Q: What does HSE06 give for HfZrO<sub>4</sub> (Pnc2) (lattice fixed to that of ZrTiO<sub>4</sub>)?
A: The calculated smallest direct gap is 6.274 eV.